* Si(111), with one CH3 on each top Si atom, recoil ejection of H from the surface, outermost H atom with 1 H-C bond to the surface, recoil along the outward surface normal, 1.15 nm² cell, 0 K: r²SCAN molecular dynamics (remark: this method missed its lab check on differences between elements' cohesive energies; from the kinematics of one elastic head-on hit from behind, so not a sputtering threshold) minimum He ion energy to give the threshold recoil 7.99 eV, minimum Ne ion energy to give the threshold recoil 28.3 eV, minimum Ar ion energy to give the threshold recoil 53.5 eV, minimum Kr ion energy to give the threshold recoil 109 eV, minimum Xe ion energy to give the threshold recoil 170 eV, minimum electron energy to give the threshold recoil 2.36 keV
* Si0.5Ge0.5(100)-(2×1), with one H on each dimer atom, then modified (H replaced by F: 1.6 per nm²), recoil ejection of F from the surface, outermost F atom with 1 F-Si bond to the surface, recoil along the outward surface normal, 1.22 nm² cell, 0 K: r²SCAN molecular dynamics (remark: not checked against measurements; from the kinematics of one elastic head-on hit from behind, so not a sputtering threshold) minimum He ion energy to give the threshold recoil 11.6 eV, minimum Ne ion energy to give the threshold recoil 6.65 eV, minimum Ar ion energy to give the threshold recoil 7.61 eV, minimum Kr ion energy to give the threshold recoil 11.0 eV, minimum Xe ion energy to give the threshold recoil 15.0 eV, minimum electron energy to give the threshold recoil 54.6 keV
* initially bare TiN(100), then modified (N replaced by 3 F: 5.6 per nm²), recoil ejection of F from the surface, F atom 0.02 Å below the topmost atom, with 1 F-Ti bond to the surface, recoil along the outward surface normal, 0.71 nm² cell, 0 K: r²SCAN molecular dynamics (remark: not checked against measurements; the fragment may still share charge with the slab where its flight was stopped; from the kinematics of one elastic head-on hit from behind, so not a sputtering threshold) minimum He ion energy to give the threshold recoil 14.2 eV, minimum Ne ion energy to give the threshold recoil 8.17 eV, minimum Ar ion energy to give the threshold recoil 9.34 eV, minimum Kr ion energy to give the threshold recoil 13.5 eV, minimum Xe ion energy to give the threshold recoil 18.5 eV, minimum electron energy to give the threshold recoil 66.3 keV
* α-cristobalite SiO2(101) with 2.4 OSiMe3 and 2.4 OH per nm², recoil ejection of H from the surface, outermost H atom with 1 H-C bond to the surface, recoil along the outward surface normal, 1.63 nm² cell, 0 K: r²SCAN molecular dynamics (remark: not checked against measurements; from the kinematics of one elastic head-on hit from behind, so not a sputtering threshold) minimum He ion energy to give the threshold recoil 7.60 eV, minimum Ne ion energy to give the threshold recoil 27.0 eV, minimum Ar ion energy to give the threshold recoil 50.9 eV, minimum Kr ion energy to give the threshold recoil 104 eV, minimum Xe ion energy to give the threshold recoil 162 eV, minimum electron energy to give the threshold recoil 2.24 keV